r²SCAN predicts that the Σ77 (8-23)[11-2] symmetric tilt grain boundary in fcc Ir has a radius of the largest interstitial hole, to the nearest nucleus of 2.25 Å. r²SCAN predicts that Σ3 [1-10] tilt ATGB in fcc Al with (44-5) and (-2-27) terminating planes has a radius of the largest interstitial hole, to the nearest nucleus of 2.15 Å. r²SCAN gives the Σ51 (1 1 10)[1-10] symmetric tilt grain boundary in bcc W a radius of the largest interstitial hole, to the nearest nucleus of 2.25 Å. r²SCAN gives the (320)[001] Σ13 symmetric tilt GB in CsCl-structured RuAl (remark: may depend on the cell's size) a radius of the largest interstitial hole, to the nearest nucleus of 2.12 Å. r²SCAN gives the Σ3 (110) twist grain boundary in bcc Ta a radius of the largest interstitial hole, to the nearest nucleus of 1.93 Å. r²SCAN predicts that the asymmetric 90.0° tilt grain boundary about [110], (-1 1 0)/(0 0 -1) in fcc Cu has a radius of the largest interstitial hole, to the nearest nucleus of 2.08 Å. r²SCAN gives the asymmetric 41.0° grain boundary (1 -11 7)/(3 -3 1) (Σ57) in CsCl-type NiAl a radius of the largest interstitial hole, to the nearest nucleus of 2.21 Å. r²SCAN gives the Σ41 (910)[001] symmetric tilt grain boundary in fcc Rh a radius of the largest interstitial hole, to the nearest nucleus of 2.32 Å.